r²SCAN+rVV10 run on ordered GeS0.5Te1.5 (P-3m1, trigonal) finished: E_form = 0.02 eV/atom
HSE run on CdHfO3 (R-3) (remark: doubtful: it includes the strain energy of another functional's geometry) finished: E_form = -2.67 eV/atom
BLYP+D3(BJ) run on Rb2NaP (P63/mmc) finished: E_form = -0.53 eV/atom
TPSS run on In4CO4 (Cmc21) finished: E_form = -0.92 eV/atom
PET-MAD-S 1.6 (machine-learned potential) run on η-AuSn4 (Ccce, orthorhombic), starting from the Ccca structure finished: E_form = 0.03 eV/atom; vs experiment: AuSn4 (η, Aea2): formation enthalpy -38.7 kJ/mol (273 K)
GGA-PBEsol run on Hf2PtNi (P21/m, monoclinic) finished: E_form = -0.83 eV/atom
GGA-PBEsol run on ZrTa2Ti3Sn3 (Amm2, orthorhombic) finished: E_form = -0.23 eV/atom
r²SCAN run on Mn3CoNi4 (I4/mmm, tetragonal) (remark: doubtful: it includes the strain energy of another functional's geometry) finished: E_form = -0.01 eV/atom
SevenNet-l3i5 (machine-learned potential) run on Ag2Cu5 (I4/mmm, tetragonal), relaxed from I4/mmm finished: E_form = 0.04 eV/atom
BLYP run on FeCo7 (Pmmm) (remark: doubtful: it includes the strain energy of another functional's geometry) finished: E_form = 0.03 eV/atom
PET-OMat-S (machine-learned potential) run on Ti5Rh4Co (P4/mmm, tetragonal) finished: E_form = -0.67 eV/atom
DFT-LDA run on SbInF6 (R-3, rhombohedral) (remark: doubtful: it includes the strain energy of another functional's geometry) finished: E_form = -2.56 eV/atom
r²SCAN+rVV10 run on EuRu4Sb12 (Im-3, cubic) finished: E_form = -0.38 eV/atom
r²SCAN+rVV10 run on CaNiCl6 (R-3, rhombohedral) (remark: doubtful: it includes the strain energy of another functional's geometry) finished: E_form = -1.34 eV/atom
rev-vdW-DF2 run on ordered Mg0.5Zn1.5SnO3 (P4mm, tetragonal) finished: E_form = -1.45 eV/atom
GGA-PBEsol run on MoCu5 (Cmmm, orthorhombic) finished: E_form = 0.24 eV/atom
HSE run on Sr3PbH2 (Cmcm, orthorhombic) finished: E_form = -0.63 eV/atom
GGA-PBEsol run on SrAl2HfO6 (P-6m2, hexagonal) finished: E_form = -2.31 eV/atom
HSE run on Pb2MgSe3 (Immm, orthorhombic) finished: E_form = -0.83 eV/atom
PET-MAD-S 1.6 (machine-learned potential) run on ordered Mg0.25Zn0.75Se0.25Te0.75 (P3m1, trigonal) finished: E_form = -0.74 eV/atom
PET-MAD-S 1.6 (machine-learned potential) run on Zr3Ta5Si8 (Pm, monoclinic) finished: E_form = -0.67 eV/atom
HSE run on Y2Cr2Si3 (C2/m, monoclinic) (remark: doubtful: it includes the strain energy of another functional's geometry) finished: E_form = -0.01 eV/atom
GGA-PBEsol run on AgCuIn2S4 (P1, triclinic) finished: E_form = -0.44 eV/atom
RPA@r²SCAN run on CsCl3 (R-3m) finished: E_form = -1.13 eV/atom